Q: What does HSE06+D3(BJ) give for Ga2S4Se (space group C2/m)?
A: The mean electron mass is 0.31 electron masses.

Q: What does DFT-PBEsol give for ordered ZnTe0.5Se0.5 (space group Cm)?
A: The mean electron mass is 0.15 electron masses.

Q: What does DFT (r2SCAN) give for Ge3Mg2S3Se2 (space group R-3m)?
A: The mean electron mass is 0.26 electron masses.

Task: estimate the r2SCAN+SOC result for InAl3As2Sb2 (space group R3m).
Answer: mean electron mass 0.11 electron masses

Task: estimate the HLE16 result for H6K2Zr (space group P-62m).
Answer: mean electron mass 1.63 electron masses

Task: estimate the AM05 result for Mg3SeTe3Zn (space group Pmm2).
Answer: mean electron mass 0.17 electron masses

Task: estimate the TASK result for CGa2O (space group P-4m2).
Answer: mean electron mass 0.22 electron masses

Task: estimate the DFT-PBEsol result for Al2BAs2Sb (space group Imm2) (remark: doubtful).
Answer: mean electron mass 0.33 electron masses

Q: What does DFT (r2SCAN) give for AgCs2Sb (space group Cmcm) (remark: doubtful)?
A: The mean electron mass is 0.47 electron masses.

Task: estimate the v2-sregTM result for In3NaP2S2 (space group P-4m2).
Answer: mean electron mass 0.15 electron masses

Task: estimate the PBEsol+D3(BJ) result for CdKLiS2 (space group P3m1).
Answer: mean electron mass 0.21 electron masses

Task: estimate the DFT-PBEsol result for HfO3Sn (space group R3m).
Answer: mean electron mass 0.38 electron masses

Q: What does DFT (LDA) give for MgCd2Hg2S5 (space group Imm2)?
A: The mean electron mass is 0.07 electron masses.

Q: What does r2SCAN+SOC give for Br4In2NaRb (space group P2/m) (remark: doubtful)?
A: The mean electron mass is 0.43 electron masses.

Q: What does rVV10 give for Li2TeI4Br2 (space group C2) (remark: doubtful)?
A: The mean electron mass is 0.36 electron masses.

Q: What does DFT-PBEsol give for Cd3SeTe3Zn (space group R3m)?
A: The mean electron mass is 0.05 electron masses.